AgHgSI [P212121]; r²SCAN+rVV10; calculated lowest direct bandgap 1.54 eV
BC2N [R3m]; HSE06; calculated lowest direct bandgap 7.32 eV; mass density 3.53 g/cm3; E_hull (compound itself excluded from the hull) 245 meV/atom
BaInO2F [Pmma]; HSE06; calculated lowest direct bandgap 3.82 eV
LaThI6 [I4/m]; HSE06; calculated lowest direct bandgap 0.85 eV
PbIBr [Pnma]; HSE06; calculated lowest direct bandgap 3.45 eV
Ag2CdSI2 [Cmc21]; HSEsol; calculated lowest direct bandgap 2.12 eV; mass density 5.53 g/cm3; E_hull (compound itself excluded from the hull) 42 meV/atom
Li3NbO4 [P-43m]; HSE06; calculated lowest direct bandgap 7.05 eV
CsMg4P3 [R-3m]; HSEsol; calculated lowest direct bandgap 2.07 eV; mass density 2.75 g/cm3; E_hull (compound itself excluded from the hull) 31 meV/atom
LiFeF4 [I-4]; r²SCAN+U; calculated lowest direct bandgap 4.67 eV
CsGaSe2-mC16; HSE06; calculated lowest direct bandgap 3.63 eV
AgBiSBr2 [Cmcm]; HSE06; calculated lowest direct bandgap 1.35 eV
AlO(OH) [Cm]; PBE0; calculated lowest direct bandgap 8.59 eV; mass density 3.44 g/cm3; vs experiment: AlO(OH) (phase not stated): density = 3.01 g/cm³
CsK2Ag3Bi2 [R-3m]; r²SCAN+rVV10; calculated lowest direct bandgap 1.20 eV
Li2CaSc2O5 [Cm]; HSE06; calculated lowest direct bandgap 5.97 eV; mass density 3.25 g/cm3; E_hull (compound itself excluded from the hull) 48 meV/atom
POI3 [R3m]; HSE06; calculated lowest direct bandgap 2.53 eV
RbNaPdH2 [I4mm]; HSE06; calculated lowest direct bandgap 1.47 eV
CsTlBr4 [I41/a]; HSE06; calculated lowest direct bandgap 3.08 eV
Ca2Sn [P-62m]; r2SCAN; calculated lowest direct bandgap 0.27 eV; vs experiment: Ca2Sn (Pnma): band gap = 0.9 eV (298 K, from conductivity slope or optical absorption edge, not stated which)
LiSr2AlO4 [I-4]; HSE06; calculated lowest direct bandgap 5.73 eV; mass density 4.18 g/cm3
Cs2Ba2V3F12 [R-3m]; r²SCAN+U; calculated lowest direct bandgap 3.09 eV
Cs2LiNiF6 [C2/m]; r²SCAN+U; calculated lowest direct bandgap 1.23 eV
SrLu2O2F4 [P21/c]; HSE06; calculated lowest direct bandgap 6.59 eV
CsAuS3 [C2/c]; HSE06; calculated lowest direct bandgap 1.94 eV
Na2CuAuBr6 [P1]; HSE06; calculated lowest direct bandgap 0.72 eV